InGa₃N₄ (indium gallium nitride) (Cm, monoclinic), Ca dopant on an In site; r2SCAN, against HSE06's band edges; acceptor energy level EA measured from the top of the valence band: 0.63 eV; min(ET − EV, EC − ET) for the deepest defect level: 0.63 eV
C54 TiSi₂(101) surface; r2SCAN; vacuum work function: 4.95 eV; vs experiment: TiSi2 (Fddd): work function 3.95 eV